We ran transition-state theory with Eckart tunneling on ωB97M-V//ωB97X-D3(BJ) on the bimolecular gas-phase abstraction step CH3 + SiHCl3 → CH4 + SiCl3 and found that its log10 of the rate constant in cm³ molecule⁻¹ s⁻¹ (100 °C, high-pressure limit) is -15.7, its log10 of the rate constant in cm³ molecule⁻¹ s⁻¹ (200 °C, high-pressure limit) is -15.0, its log10 of the rate constant in cm³ molecule⁻¹ s⁻¹ (300 °C, high-pressure limit) is -14.6 and its log10 of the rate constant in cm³ molecule⁻¹ s⁻¹ (400 °C, high-pressure limit) is -14.2.
We ran transition-state theory with Eckart tunneling on r²SCAN-D4//ωB97X-D3(BJ) on the gas-phase reaction SiCl(CH3)3 + Si(O)(OSiH3)3 → SiCl(CH2)(CH3)2 + Si(OH)(OSiH3)3 (second reactant: a molecular model of a non-bridging oxygen, which is an Si-O radical; surface modeled: silica) (remark: not checked against measurements; overstated, as the saddle lies below the reactants) and found that its log10 of the rate constant in cm³ molecule⁻¹ s⁻¹ (100 °C, high-pressure limit) is -12.4, its log10 of the rate constant in cm³ molecule⁻¹ s⁻¹ (200 °C, high-pressure limit) is -13.3, its log10 of the rate constant in cm³ molecule⁻¹ s⁻¹ (300 °C, high-pressure limit) is -13.9 and its log10 of the rate constant in cm³ molecule⁻¹ s⁻¹ (400 °C, high-pressure limit) is -14.2.
We ran transition-state theory with Eckart tunneling on PBE0-D3(BJ)//ωB97X-D3(BJ) on the gas-phase protolysis Si(CH3)3(N(CH3)2) + HCl → SiCl(CH3)2(N(CH3)2) + CH4 (remark: the same calculation in ωB97M-V missed its lab check on rates) and found that its log10 of the rate constant in cm³ molecule⁻¹ s⁻¹ (100 °C, high-pressure limit) is -30.3, its log10 of the rate constant in cm³ molecule⁻¹ s⁻¹ (200 °C, high-pressure limit) is -26.9, its log10 of the rate constant in cm³ molecule⁻¹ s⁻¹ (300 °C, high-pressure limit) is -24.6 and its log10 of the rate constant in cm³ molecule⁻¹ s⁻¹ (400 °C, high-pressure limit) is -23.0.
When the gas-phase ligand exchange IrF6 + Al(CH3)2Cl → IrClF5 + Al(CH3)2F is calculated with transition-state theory with Eckart tunneling on PBE0-D3(BJ)//ωB97X-D3(BJ) (remark: not checked against measurements; in ωB97M-V at 300 °C it's limited by collisions, so only an upper bound; overstated, as the saddle lies below the reactants; the pair may be trapped as a complex; strong spin-orbit coupling is left out), the log10 of the rate constant in cm³ molecule⁻¹ s⁻¹ (100 °C, high-pressure limit) is -9.6, the log10 of the rate constant in cm³ molecule⁻¹ s⁻¹ (200 °C, high-pressure limit) is -9.5, the log10 of the rate constant in cm³ molecule⁻¹ s⁻¹ (300 °C, high-pressure limit) is -9.5 and the log10 of the rate constant in cm³ molecule⁻¹ s⁻¹ (400 °C, high-pressure limit) is -9.5.
When the gas-phase protolysis WF6 + HCOOH → W(HCOO)F5 + HF is calculated with transition-state theory with Eckart tunneling on ωB97M-V//ωB97X-D3(BJ) (ωB97X-V for some structures) (remark: this method missed its lab check on rates), the log10 of the rate constant in cm³ molecule⁻¹ s⁻¹ (100 °C, high-pressure limit) is -22.9, the log10 of the rate constant in cm³ molecule⁻¹ s⁻¹ (200 °C, high-pressure limit) is -21.0, the log10 of the rate constant in cm³ molecule⁻¹ s⁻¹ (300 °C, high-pressure limit) is -19.7 and the log10 of the rate constant in cm³ molecule⁻¹ s⁻¹ (400 °C, high-pressure limit) is -18.8.
We ran transition-state theory with Eckart tunneling on PW6B95-D3(BJ)//ωB97X-D3(BJ) on the gas-phase protolysis MoOF4 + HI → MoOF3I + HF (remark: the same calculation in ωB97M-V missed its lab check on rates; part of the path wasn't followed, so the barrier may be higher) and found that its log10 of the rate constant in cm³ molecule⁻¹ s⁻¹ (100 °C, high-pressure limit) is -21.4, its log10 of the rate constant in cm³ molecule⁻¹ s⁻¹ (200 °C, high-pressure limit) is -19.7, its log10 of the rate constant in cm³ molecule⁻¹ s⁻¹ (300 °C, high-pressure limit) is -18.5 and its log10 of the rate constant in cm³ molecule⁻¹ s⁻¹ (400 °C, high-pressure limit) is -17.6.
We ran transition-state theory with Eckart tunneling on r²SCAN-D4//ωB97X-D3(BJ) on the gas-phase ligand exchange SiCl(CH3)3 + SiH3N(CH3)2 → Si(CH3)3(N(CH3)2) + SiH3Cl (remark: not checked against measurements) and found that its log10 of the rate constant in cm³ molecule⁻¹ s⁻¹ (100 °C, high-pressure limit) is -33.4, its log10 of the rate constant in cm³ molecule⁻¹ s⁻¹ (200 °C, high-pressure limit) is -29.9, its log10 of the rate constant in cm³ molecule⁻¹ s⁻¹ (300 °C, high-pressure limit) is -27.5 and its log10 of the rate constant in cm³ molecule⁻¹ s⁻¹ (400 °C, high-pressure limit) is -25.8.
We ran transition-state theory with Eckart tunneling on CCSD(T)//ωB97X-D3(BJ) on the gas-phase ligand exchange SiHCl3 + SiH3N(CH3)2 → SiHCl2N(CH3)2 + SiH3Cl (remark: not checked against measurements; part of the path wasn't followed, so the barrier may be higher) and found that its log10 of the rate constant in cm³ molecule⁻¹ s⁻¹ (100 °C, high-pressure limit) is -23.9, its log10 of the rate constant in cm³ molecule⁻¹ s⁻¹ (200 °C, high-pressure limit) is -22.3, its log10 of the rate constant in cm³ molecule⁻¹ s⁻¹ (300 °C, high-pressure limit) is -21.1 and its log10 of the rate constant in cm³ molecule⁻¹ s⁻¹ (400 °C, high-pressure limit) is -20.3.
When the gas-phase reaction Si(CH3)3(N(CH3)2) + Si(OOH)(OSiH3)3 → Si(CH3)3(OOSi(OSiH3)3) + HN(CH3)2 (second reactant: a molecular model of a hydroperoxide; surface modeled: silica) is calculated with transition-state theory with Eckart tunneling on ωB97M-V//ωB97X-D3(BJ) (remark: not checked against measurements; part of the path wasn't followed, so the barrier may be higher; overstated, as the saddle lies below the reactants), the log10 of the rate constant in cm³ molecule⁻¹ s⁻¹ (100 °C, high-pressure limit) is -17.8, the log10 of the rate constant in cm³ molecule⁻¹ s⁻¹ (200 °C, high-pressure limit) is -17.9, the log10 of the rate constant in cm³ molecule⁻¹ s⁻¹ (300 °C, high-pressure limit) is -18.0 and the log10 of the rate constant in cm³ molecule⁻¹ s⁻¹ (400 °C, high-pressure limit) is -18.0.
When the gas-phase reaction Hf(CH3)2Cp2 + HOSiH2OSiH2OH → Hf(OSiH2OSiH2OH)(CH3)2Cp + CpH (second reactant: a molecular model of a pair of neighbouring silanols; surface modeled: silica) is calculated with transition-state theory with Eckart tunneling on PW6B95-D3(BJ)//ωB97X-D3(BJ) (remark: not checked against measurements; a proton relay through the neighboring OH wasn't searched, and can be far lower; another of the model's groups binds in the highest saddle, which may lie too low; part of the path wasn't followed, so the barrier may be higher), the log10 of the rate constant in cm³ molecule⁻¹ s⁻¹ (100 °C, high-pressure limit) is -23.7, the log10 of the rate constant in cm³ molecule⁻¹ s⁻¹ (200 °C, high-pressure limit) is -22.4, the log10 of the rate constant in cm³ molecule⁻¹ s⁻¹ (300 °C, high-pressure limit) is -21.5 and the log10 of the rate constant in cm³ molecule⁻¹ s⁻¹ (400 °C, high-pressure limit) is -20.8.
When the gas-phase reaction HCl + Si(OCH3)(OSiH3)3 → Si(OH)(OSiH3)3 + CH3Cl (second reactant: a molecular model of a methoxy group; surface modeled: silica) is calculated with transition-state theory with Eckart tunneling on PBE0-D3(BJ)//ωB97X-D3(BJ) (remark: not checked against measurements), the log10 of the rate constant in cm³ molecule⁻¹ s⁻¹ (100 °C, high-pressure limit) is -45.2, the log10 of the rate constant in cm³ molecule⁻¹ s⁻¹ (200 °C, high-pressure limit) is -38.6, the log10 of the rate constant in cm³ molecule⁻¹ s⁻¹ (300 °C, high-pressure limit) is -34.2 and the log10 of the rate constant in cm³ molecule⁻¹ s⁻¹ (400 °C, high-pressure limit) is -31.1.
We ran transition-state theory with Eckart tunneling on ωB97M-V//ωB97X-D3(BJ) on the protonolysis reaction MoCl5(g) + CH3OH(g) → Mo(CH3O)Cl4(g) + HCl(g) (remark: this method missed its lab check on rates) and found that its log10 of the rate constant in cm³ molecule⁻¹ s⁻¹ (100 °C, high-pressure limit) is -15.1, its log10 of the rate constant in cm³ molecule⁻¹ s⁻¹ (200 °C, high-pressure limit) is -14.9, its log10 of the rate constant in cm³ molecule⁻¹ s⁻¹ (300 °C, high-pressure limit) is -14.8 and its log10 of the rate constant in cm³ molecule⁻¹ s⁻¹ (400 °C, high-pressure limit) is -14.7.
When the gas-phase reaction HfCpCl3 + Si(OH)3(Si(OH)3) → Hf(Si(OH)3)CpCl2 + SiCl(OH)3 (second reactant: a molecular model of an oxygen vacancy, which is an Si-Si bond; surface modeled: silica) is calculated with transition-state theory with Eckart tunneling on PBE0-D3(BJ)//ωB97X-D3(BJ) (remark: not checked against measurements; another of the model's groups binds in the highest saddle, which may lie too low; a far lower saddle may exist), the log10 of the rate constant in cm³ molecule⁻¹ s⁻¹ (100 °C, high-pressure limit) is -25.0, the log10 of the rate constant in cm³ molecule⁻¹ s⁻¹ (200 °C, high-pressure limit) is -23.7, the log10 of the rate constant in cm³ molecule⁻¹ s⁻¹ (300 °C, high-pressure limit) is -22.9 and the log10 of the rate constant in cm³ molecule⁻¹ s⁻¹ (400 °C, high-pressure limit) is -22.2.
When the gas-phase ligand exchange Si(CH3)4 + BH3 → SiH(CH3)3 + BH2CH3 is calculated with transition-state theory with Eckart tunneling on r²SCAN-D4//ωB97X-D3(BJ) (remark: not checked against measurements), the log10 of the rate constant in cm³ molecule⁻¹ s⁻¹ (100 °C, high-pressure limit) is -19.5, the log10 of the rate constant in cm³ molecule⁻¹ s⁻¹ (200 °C, high-pressure limit) is -18.2, the log10 of the rate constant in cm³ molecule⁻¹ s⁻¹ (300 °C, high-pressure limit) is -17.4 and the log10 of the rate constant in cm³ molecule⁻¹ s⁻¹ (400 °C, high-pressure limit) is -16.7.
We ran transition-state theory with Eckart tunneling on PW6B95-D3(BJ)//ωB97X-D3(BJ) on the gas-phase addition reaction of WOCl4 with SiH4 giving W(SiH3)(OH)Cl4 (remark: not checked against measurements; may be far slower at low pressure) and found that its log10 of the rate constant in cm³ molecule⁻¹ s⁻¹ (100 °C, high-pressure limit) is -39.9, its log10 of the rate constant in cm³ molecule⁻¹ s⁻¹ (200 °C, high-pressure limit) is -34.4, its log10 of the rate constant in cm³ molecule⁻¹ s⁻¹ (300 °C, high-pressure limit) is -30.7 and its log10 of the rate constant in cm³ molecule⁻¹ s⁻¹ (400 °C, high-pressure limit) is -28.0.
We ran transition-state theory with Eckart tunneling on CCSD(T)//ωB97X-D3(BJ) on the gas-phase addition MoO2Cl2 + NH3 → MoO(NH2)(OH)Cl2 (remark: not checked against measurements; may be far slower at low pressure; its basis overbinds saddles with such heavy atoms, so the barrier is probably too low) and found that its log10 of the rate constant in cm³ molecule⁻¹ s⁻¹ (100 °C, high-pressure limit) is -28.5, its log10 of the rate constant in cm³ molecule⁻¹ s⁻¹ (200 °C, high-pressure limit) is -25.4, its log10 of the rate constant in cm³ molecule⁻¹ s⁻¹ (300 °C, high-pressure limit) is -23.3 and its log10 of the rate constant in cm³ molecule⁻¹ s⁻¹ (400 °C, high-pressure limit) is -21.8.
We ran transition-state theory with Eckart tunneling on ωB97M-V//ωB97X-D3(BJ) on the gas-phase reaction Si(CH3)3(NHSi(CH3)3) + HOSiH2OSiH2OH → Si(CH3)3(OSiH2OSiH2OH) + Si(CH3)3(NH2) (path: proton relay through the neighboring OH; second reactant: a molecular model of a pair of neighbouring silanols; surface modeled: silica) (remark: not checked against measurements; the direct proton transfer may be lower; part of the path wasn't followed, so the barrier may be higher) and found that its log10 of the rate constant in cm³ molecule⁻¹ s⁻¹ (100 °C, high-pressure limit) is -27.0, its log10 of the rate constant in cm³ molecule⁻¹ s⁻¹ (200 °C, high-pressure limit) is -25.2, its log10 of the rate constant in cm³ molecule⁻¹ s⁻¹ (300 °C, high-pressure limit) is -24.0 and its log10 of the rate constant in cm³ molecule⁻¹ s⁻¹ (400 °C, high-pressure limit) is -23.1.
When the ligand redistribution WO2Cl2(g) + AlH3(g) → WH(O)2Cl(g) + AlH2Cl(g) is calculated with transition-state theory with Eckart tunneling on PBE0-D3(BJ)//ωB97X-D3(BJ) (remark: not checked against measurements; in ωB97M-V at 300 °C it's limited by collisions, so only an upper bound; overstated, as the saddle lies below the reactants), the log10 of the rate constant in cm³ molecule⁻¹ s⁻¹ (100 °C, high-pressure limit) is -9.4, the log10 of the rate constant in cm³ molecule⁻¹ s⁻¹ (200 °C, high-pressure limit) is -9.3, the log10 of the rate constant in cm³ molecule⁻¹ s⁻¹ (300 °C, high-pressure limit) is -9.3 and the log10 of the rate constant in cm³ molecule⁻¹ s⁻¹ (400 °C, high-pressure limit) is -9.3.
When the gas-phase reaction HfCpCl3 + Si(OSiH3)3 → HfCpCl2 + SiCl(OSiH3)3 (second reactant: a molecular model of an E′ centre, which is a threefold Si with an unpaired electron; surface modeled: silica) is calculated with transition-state theory with Eckart tunneling on PW6B95-D3(BJ)//ωB97X-D3(BJ) (remark: not checked against measurements; overstated, as the saddle lies below the reactants; strong spin-orbit coupling is left out), the log10 of the rate constant in cm³ molecule⁻¹ s⁻¹ (100 °C, high-pressure limit) is -17.5, the log10 of the rate constant in cm³ molecule⁻¹ s⁻¹ (200 °C, high-pressure limit) is -17.5, the log10 of the rate constant in cm³ molecule⁻¹ s⁻¹ (300 °C, high-pressure limit) is -17.4 and the log10 of the rate constant in cm³ molecule⁻¹ s⁻¹ (400 °C, high-pressure limit) is -17.4.
When the gas-phase reaction HfCpCl3 + SiH(NH2)3 → HfHCl3 + Si(NH2)3(cyclo[CHCHCHCHCH]) (second reactant: a molecular model of a hydride on nitride; surface modeled: silicon nitride) is calculated with transition-state theory with Eckart tunneling on PBE0-D3(BJ)//ωB97X-D3(BJ) (remark: not checked against measurements; another of the model's groups binds in the highest saddle, which may lie too low), the log10 of the rate constant in cm³ molecule⁻¹ s⁻¹ (100 °C, high-pressure limit) is -35.4, the log10 of the rate constant in cm³ molecule⁻¹ s⁻¹ (200 °C, high-pressure limit) is -30.5, the log10 of the rate constant in cm³ molecule⁻¹ s⁻¹ (300 °C, high-pressure limit) is -28.0 and the log10 of the rate constant in cm³ molecule⁻¹ s⁻¹ (400 °C, high-pressure limit) is -26.4.
We ran transition-state theory with Eckart tunneling on CCSD(T)//ωB97X-D3(BJ) on the gas-phase addition reaction of MoOCl4 with HCl giving Mo(OH)Cl5 (remark: not checked against measurements; may be far slower at low pressure; its basis overbinds saddles with such heavy atoms, so the barrier is probably too low) and found that its log10 of the rate constant in cm³ molecule⁻¹ s⁻¹ (100 °C, high-pressure limit) is -29.9, its log10 of the rate constant in cm³ molecule⁻¹ s⁻¹ (200 °C, high-pressure limit) is -26.4, its log10 of the rate constant in cm³ molecule⁻¹ s⁻¹ (300 °C, high-pressure limit) is -24.1 and its log10 of the rate constant in cm³ molecule⁻¹ s⁻¹ (400 °C, high-pressure limit) is -22.4.
We ran transition-state theory with Eckart tunneling on PW6B95-D3(BJ)//ωB97X-D3(BJ) on the protonolysis reaction Zn(C2H5)2(g) + HCOOH(g) → Zn(C2H5)(HCOO)(g) + C2H6(g) (remark: the same calculation in ωB97M-V missed its lab check on rates) and found that its log10 of the rate constant in cm³ molecule⁻¹ s⁻¹ (100 °C, high-pressure limit) is -15.4, its log10 of the rate constant in cm³ molecule⁻¹ s⁻¹ (200 °C, high-pressure limit) is -15.3, its log10 of the rate constant in cm³ molecule⁻¹ s⁻¹ (300 °C, high-pressure limit) is -15.2 and its log10 of the rate constant in cm³ molecule⁻¹ s⁻¹ (400 °C, high-pressure limit) is -15.1.
When the oxidative addition reaction RhCl(CO)2 + CH4 → RhH(CH3)Cl(CO)2 in the gas phase is calculated with transition-state theory with Eckart tunneling on CCSD(T)//ωB97X-D3(BJ) (remark: the same calculation in ωB97M-V missed its lab check on rates; may be far slower at low pressure; its basis overbinds saddles with such heavy atoms, so the barrier is probably too low), the log10 of the rate constant in cm³ molecule⁻¹ s⁻¹ (100 °C, high-pressure limit) is -21.3, the log10 of the rate constant in cm³ molecule⁻¹ s⁻¹ (200 °C, high-pressure limit) is -19.5, the log10 of the rate constant in cm³ molecule⁻¹ s⁻¹ (300 °C, high-pressure limit) is -18.3 and the log10 of the rate constant in cm³ molecule⁻¹ s⁻¹ (400 °C, high-pressure limit) is -17.4.
When the gas-phase abstraction IrCl3 + SiH3 → IrCl2 + SiH3Cl is calculated with transition-state theory with Eckart tunneling on CCSD(T)//ωB97X-D3(BJ) (remark: not checked against measurements; in ωB97M-V at 300 °C it's limited by collisions, so only an upper bound; overstated, as the saddle lies below the reactants; strong spin-orbit coupling is left out; its basis overbinds saddles with such heavy atoms, so the barrier is probably too low), the log10 of the rate constant in cm³ molecule⁻¹ s⁻¹ (100 °C, high-pressure limit) is -9.4, the log10 of the rate constant in cm³ molecule⁻¹ s⁻¹ (200 °C, high-pressure limit) is -9.3, the log10 of the rate constant in cm³ molecule⁻¹ s⁻¹ (300 °C, high-pressure limit) is -9.3 and the log10 of the rate constant in cm³ molecule⁻¹ s⁻¹ (400 °C, high-pressure limit) is -9.3.